{"compound": "GaSbTe3", "space_group": "R3m", "system": "sheet, 2 layers", "method": "DFT (LDA)", "remark": "doubtful", "workfunction [eV]": 4.81}